{"formula": "Ba4Al6O12Te", "sg": "I-43m", "case": "(100) surface", "xc": "r²SCAN", "surface energy σ [J m⁻²]": 1.36}
{"formula": "Co4AlSi3", "sg": "R3", "case": "(11-20) face", "xc": "r²SCAN", "surface energy σ [J m⁻²]": 2.26}
{"formula": "Ca3Hf5O3N5", "sg": "P4/mmm", "case": "(001) face", "xc": "r²SCAN", "surface energy σ [J m⁻²]": 0.45}
{"formula": "B20 RhSi", "case": "(201) face", "xc": "r²SCAN", "surface energy σ [J m⁻²]": 1.67}